Calculated properties

Q: What does DFT-LDA give for a Ga-for-B substitution in orthorhombic RuB2 (25% Ga)?
A: The density of electronic states g(E) within roughly 0.4 eV on either side of the Fermi level is 0.308 states/eV per atom.

Q: What does DFT (PBEsol) give for a Ga-for-Zn substitution in TiZnIn2 in P4/mmm (1 in 8)?
A: The density of electronic states g(E) within roughly 0.4 eV on either side of the Fermi level is 0.443 states/eV per atom.

Q: What does DFT-LDA give for a neutral native Li interstitial in Rb2LiVBr6 in P-3m1 (30-atom cell)?
A: The density of electronic states g(E) within roughly 0.4 eV on either side of the Fermi level is 0.378 states/eV per atom, the spin polarisation near the Fermi level is 100 %, the total magnetization of the cell is 7 Bohr magnetons and the maximum local spin moment is 2.333 Bohr magnetons.

Q: What does DFT (PBEsol) give for Sc3Ru2IrAl3 in P-62m?
A: The density of electronic states g(E) within roughly 0.4 eV on either side of the Fermi level is 0.648 states/eV per atom.

Task: estimate the r2SCAN+SOC result for a neutral Y-on-Cu antisite in CaYCu2Ge2 in P-3m1 (24-atom cell).
Answer: density of electronic states g(E) within roughly 0.4 eV on either side of the Fermi level 0.342 states/eV per atom

Task: estimate the HSE06 hybrid DFT result for HfRh6SiP3 in P-6.
Answer: density of electronic states g(E) within roughly 0.4 eV on either side of the Fermi level 0.318 states/eV per atom

Task: estimate the HSE06 hybrid DFT result for Mg7TiH16 in Fm-3m.
Answer: density of electronic states g(E) within roughly 0.4 eV on either side of the Fermi level 0.029 states/eV per atom and maximum local spin moment 0.975 Bohr magnetons

Q: What does DFT-LDA give for a neutral O interstitial in Ga4Al4N7As in Cm (32-atom cell)?
A: The density of electronic states g(E) within roughly 0.4 eV on either side of the Fermi level is 0.006 states/eV per atom.

Q: What does MS-PBEl give for Mg2ScZn in P4mm?
A: The density of electronic states g(E) within roughly 0.4 eV on either side of the Fermi level is 0.648 states/eV per atom.

Task: estimate the TM result for W substituting for Sc in ScRhAu2 in P4/mmm (1 in 8).
Answer: density of electronic states g(E) within roughly 0.4 eV on either side of the Fermi level 0.444 states/eV per atom

Q: What does r2SCAN+D3(BJ)-ATM give for Ba2PdCuAl6 in R-3m?
A: The density of electronic states g(E) within roughly 0.4 eV on either side of the Fermi level is 0.271 states/eV per atom.

Task: estimate the DFT (PBEsol) result for a neutral native S interstitial in Sc6Se5S in C2/m (36-atom cell).
Answer: density of electronic states g(E) within roughly 0.4 eV on either side of the Fermi level 0.436 states/eV per atom